Calculated properties

- Bi2MnTe4 in R-3m, scheme: MBD-FI, parts: layers: HSE06 without dispersion (on r²SCAN+rVV10's structures) HSE06 exfoliation energy without dispersion correction 1.1 meV/Å^2